Simulation summary

- transition state for gas-phase ligand exchange between NbF5 and BBr3 to give NbBrF4 and BBr2F, singlet reaction channel: ωB97X-D3(BJ) distance between the B and F atoms of the bond being made 2.02 Å, Mayer bond order of the forming B-F bond 0.25